Mo-Al compound MoAl (Pmma) by WC → DOS near EF (about ±0.2 eV) 0.567 states/eV per atom, ⟨vF⟩ 5.157 10⁵ m/s
PtAu (R-3m) by HISS → DOS near EF (about ±0.2 eV) 0.340 states/eV per atom, ⟨vF⟩ 10.35 10⁵ m/s
GeInTe2 (R-3m) by vdW-DF2 → DOS near EF (about ±0.2 eV) 0.581 states/eV per atom, ⟨vF⟩ 5.635 10⁵ m/s
Zr3CoNi2Si3 (P-62m) by BEEF-vdW → DOS near EF (about ±0.2 eV) 0.567 states/eV per atom
Ti-Ni-Al compound TiNiAl2 (Cmcm), keeping the ScNiAl2 lattice by r2SCAN → DOS near EF (about ±0.2 eV) 0.648 states/eV per atom
Sc-Ta compound ScTa3 (P63/mmc) by r²SCAN+SOC → DOS near EF (about ±0.2 eV) 0.999 states/eV per atom
TaTiN (tantalum titanium nitride) (P31m) by PBEsol → DOS near EF (about ±0.2 eV) 0.427 states/eV per atom, G_VRH 137.0 GPa, E_Hill 349.6 GPa, elastic stiffness constant C11 444.4 GPa, elastic stiffness constant C12 174.4 GPa, elastic stiffness constant C13 163.6 GPa
Sc-Ni-Ga compound ScNiGa5 (P4/mmm) by HSE06 → DOS near EF (about ±0.2 eV) 0.331 states/eV per atom
V4LiCuC2 (vanadium lithium copper carbide) (P-6m2), keeping the V4AuCuC2 lattice by HSE06 → DOS near EF (about ±0.2 eV) 0.575 states/eV per atom
TiPt2Ge3 (titanium platinum germanide) (Pm), keeping the HfPt2Ge3 lattice by LDA → DOS near EF (about ±0.2 eV) 0.734 states/eV per atom
ScHfIr2 (P4/mmm) by MS1 → DOS near EF (about ±0.2 eV) 0.421 states/eV per atom, ⟨vF⟩ 5.321 10⁵ m/s
NbMo2Si6 (niobium molybdenum silicide) (C222), +2% (001) biaxial strain, out-of-plane dimension fixed by rMS-RPBEl → DOS near EF (about ±0.2 eV) 0.281 states/eV per atom